DFT results

BaAuAs2 (Cmcm); SevenNet-l3i5 (machine-learned potential); V/N 25.8 Å3/atom
RbPBr$_{6}$ (C2/m), +3% biaxial strain in the (001) plane; LDA; strain-induced change in total energy 3.143 meV atom⁻¹; half-trace of the in-plane stress tensor (compression negative) 0.518 GPa
B1 potassium fluoride, -0.8% biaxial strain in the (111) plane; SCAN; strain-induced change in total energy 0.547 meV atom⁻¹; half-trace of the in-plane stress tensor (compression negative) -0.438 GPa
BAs (R-3m), on the lattice of BP; r²SCAN; computed direct band gap 2.737 eV [observed: unstrained BAs (F-43m): smallest direct gap = 4.12 eV (298 K, ellipsometry)]
MoVTe4 (P-6m2), -4.5% uniaxial strain along [1-100], other dimensions held; r²SCAN+rVV10; lowest q = 0 optical phonon frequency ν$_{opt}$ (minus sign if imaginary) 24.20 cm-1
AcZn$_{2}$PN$_{4}$ (I-42m); PET-MAD-S 1.6+D3(BJ) (machine-learned potential); formation energy from the elements -0.88 eV atom⁻¹
MgHgS2 (R3m), at 2 GPa; r²SCAN; V/N 23.5 Å3/atom
intermetallic MgNi$_{2}$In (P6$_{3}$/mmc); LDA (remark: doubtful: it includes the strain energy of another functional's geometry); formation energy from the elements -0.20 eV atom⁻¹
InBNAs (Amm2); sX-LDA; computed direct band gap 1.479 eV
CdHgSeTe (R3m); Stillinger-Weber (force field) (remark: without LO-TO splitting); maximum zone-center phonon frequency (no LO-TO splitting) 239 cm-1
Nb2CoNi5 (C222); MACE-MPA-0 (machine-learned potential); formation energy from the elements -0.25 eV atom⁻¹
barium titanium tin sulfide Ba$_{2}$TiSnS$_{6}$ (R-3); LDA; effective mass of electrons 1.05 m₀
vanadium palladium silicide VPdSi$_{2}$ (P4/mmm); r²SCAN; D$_{calc}$ 6.697 g/cc; nearest-neighbor distance averaged over all atoms 2.539 angstrom; unit-cell parameter a 3.023 angstrom; cell length c 5.792 angstrom; average V-site bond length (8 nearest neighbors) 2.492 angstrom
Ni2In-type strontium fluoride (P6$_{3}$/mmc); LDA; ΔE vs. fluorite phase 131.2 meV atom⁻¹
tantalum antimonide TaSb$_{4}$ (C2/c), on the lattice of VSb4; GGA-PBEsol; lowest q = 0 optical phonon frequency ν$_{opt}$ (minus sign if imaginary) 45.69 cm-1
TlLaF4 (P4/mmm); r²SCAN (remark: without LO-TO splitting); maximum zone-center phonon frequency (no LO-TO splitting) 371 cm-1
Ba2YAsO6 (Fm-3m); PET-OMat-S (machine-learned potential); lowest q = 0 optical phonon frequency ν$_{opt}$ (minus sign if imaginary) 114.4 cm-1; direction-averaged lattice contribution to the thermal conductivity at room temperature 6.423 W m⁻¹ K⁻¹; direction-averaged lattice contribution to the thermal conductivity at room temperature with every element isotopically pure 6.442 W m⁻¹ K⁻¹
magnesium hafnium nitride MgHf$_{3}$N$_{4}$ (Pm-3m); BEEF-vdW; compression modulus 244 GPa
intermetallic ZrCuGaAl (Pmmm); HSE06; density of states N(E) averaged over approximately E$_{F}$ ± 0.2 eV 0.255 states/eV per atom; mean Fermi velocity ⟨v$_{F}$⟩ 7.985 10⁵ m/s
indium gallium titanium antimonide InGa$_{3}$TiSb$_{5}$ (R3m); PET-OMat-S (machine-learned potential); polycrystalline shear modulus in the Voigt-Reuss-Hill approximation 14.68 GPa; Hill Young's modulus E$_{H}$ 39.37 GPa; C$_{11}$ 62.47 GPa; C$_{12}$ 26.11 GPa; C$_{13}$ 30.09 GPa; C$_{33}$ 75.54 GPa
Ba$_{4}$SnSiSe$_{8}$ (Pm); GGA-PBEsol (remark: without LO-TO splitting); maximum zone-center phonon frequency (no LO-TO splitting) 417 cm-1
Hg$_{6}$SeTe$_{5}$ (Pmm2); PET-MAD-S 1.6 (machine-learned potential) (remark: metallic, and in good metals electrons carry most of the heat; the lattice part leaves out scattering by electrons, so may be too high); direction-averaged lattice contribution to the thermal conductivity at room temperature 0.802 W m⁻¹ K⁻¹; direction-averaged lattice contribution to the thermal conductivity at room temperature with every element isotopically pure 0.803 W m⁻¹ K⁻¹
HfRuTi2N2 (Pm); r²SCAN+SOC; density of states N(E) averaged over approximately E$_{F}$ ± 0.2 eV 0.490 states/eV per atom
Y$_{2}$SeSCl$_{2}$ (Pmm2); HSE06+D3; computed E$_{g}$ 3.56 eV